DFT results

When a (110)-oriented surface of CoNi4Cu5 in C2/m, no. 12 (10.1 Å film) is calculated with r2SCAN, the magnetic moment is 0.4 μB per atom.
We ran PBEsol on Fe on the Mn site in TiMnCoSn in F-43m, no. 216 (1 in 8) and found that its substitution energy is -0.2 eV.
We ran WC on Fe on the Ge site (site 1 of 2) in YGe2NbO8 in I-4m2, no. 119 (1 in 6) and found that its largest spin moment on one atom is 3.052 μB.
We ran HISS on a (10-10)-oriented surface of Zr3RhNi2Ga3 in P-62m, no. 189 (6.0 Å film) and found that its work function is 4.0 eV.
When neutral Co on the Hf site (20-fold site) in Hf3Co7Ni2 in C2/m, no. 12 (36-atom cell, from the pure elements) is calculated with r2SCAN, the formation energy is 3.3 eV.
We ran PBEsol on CsKZn2SbP in C2/m, no. 12 and found that its formation energy is -0.4 eV per atom.
We ran HSE06+BSE on NaSbS2 in C2/m, no. 12 and found that its median energy of the optical transitions is 3.581 eV.
When a (010)-oriented surface of Co3Si in Cmcm, no. 63 (3.7 Å film) is calculated with LDA (remark: doubtful: it includes the strain energy of another functional's geometry), the surface energy is 3.6 J/m².